Computed values

dissociative electron ionisation of an isolated RuOCl₄ molecule into RuCl₄⁺, atomic oxygen and 2 outgoing electrons
functional: ωB97M-V//ωB97X-D3(BJ)
remark: not checked against measurements; unsure, as CCSD(T) disagrees
0 K thermochemical threshold energy: 12.73 eV

gas-phase dissociative electron attachment e⁻ + GeMe3(iPr) → GeMe2(iPr) + CH3⁻
functional: PBE0-D3(BJ)//ωB97X-D3(BJ)
remark: not checked against measurements
0 K thermochemical threshold energy: 3.41 eV

gas-phase dissociative electron attachment e⁻ + Zr(OMe)2 → Zr(OMe) + OCH3⁻
functional: B2GP-PLYP-D3(BJ)//ωB97X-D3(BJ)
remark: not checked against measurements; a ground state's spin is unsure; spin-contaminated
0 K thermochemical threshold energy: 3.48 eV

polar dissociation of an isolated GaH₂(PH₃) molecule to GaH₂⁻ and PH₃⁺ by electron impact
functional: r2SCAN-D4//ωB97X-D3(BJ)
remark: not checked against measurements
0 K thermochemical threshold energy: 9.17 eV